Simulation summary

At the r2SCAN with HSE06 band edges level, a vacancy on the O sublattice (V_{O}) in ilmenite-type magnesium metagermanate shows a PL FWHM (300 K, hole capture, initial charge +1) of 0.77 eV. At the r2SCAN with HSE06 band edges level, Sn at the In position (Sn_{In}) in indium orthovanadate in Cmcm shows a PL FWHM (300 K, hole capture, initial charge 0) of 0.46 eV. According to r2SCAN with HSE06 band edges, Mg on Ga's site in beta-Ga2O3 in C2/m (site 4i at 0.34 0 0.19) (remark: further charges may be stable) has an emission bandwidth at 300 K for electron capture by a center of charge 0 of 0.65 eV. According to r2SCAN with HSE06 band edges, a vacancy on the Na sublattice (V_{Na}) in sodium hydrogen phosphoramidate in P63 (remark: further charges may be stable) has an emission bandwidth at 300 K for electron capture by a center of charge 0 of 0.97 eV. According to r2SCAN+rVV10 with HSE06 band edges, Nb at the Ti position (Nb_{Ti}) in TiBa2S4 in Pnma (remark: further charges may be stable) has a PL FWHM (300 K, hole capture, initial charge 0) of 0.40 eV. At the r2SCAN with HSE06 band edges level, Fe on Ca's site in Ca5Si2N6 in C2/m (site 4i at 0.09 0 0.71) shows an emission bandwidth at 300 K for electron capture by a center of charge +1 of 0.63 eV. According to r2SCAN with HSE06 band edges, N at the O position (N_{O}) in strontium molybdate(VI) in P21/c (at (0.34, 0.6, 0.01) on a 4e lattice site) (remark: further charges may be stable) has an emission bandwidth at 300 K for electron capture by a center of charge 0 of 0.67 eV. According to r2SCAN with HSE06 band edges, a vacancy on the O sublattice (V_{O}) in SrK2P4O12 in I-4 (8g (0.19, 0.75, 0.34)) (remark: further charges may be stable) has an emission bandwidth at 300 K for electron capture by a center of charge +2 of 1.06 eV. At the r2SCAN with HSE06 band edges level, W at the Sb position (W_{Sb}) in Ba4NaSb3O12 in Im-3m (remark: further charges may be stable) shows a PL FWHM (300 K, hole capture, initial charge 0) of 0.69 eV. At the r2SCAN with HSE06 band edges level, F at the O position (F_{O}) in CuSrSbOSe2 in P21/m shows a PL FWHM (300 K, hole capture, initial charge 0) of 0.34 eV. According to DD-RSH-CAM, Na at the Al position (Na_{Al}) in aluminium nitride has an emission bandwidth at 300 K for electron capture by a center of charge -1 of 0.65 eV. According to r2SCAN with HSE06 band edges, Zr at the Y position (Zr_{Y}) in Sc3YO6 in Ia-3 has a PL FWHM (300 K, hole capture, initial charge 0) of 0.64 eV.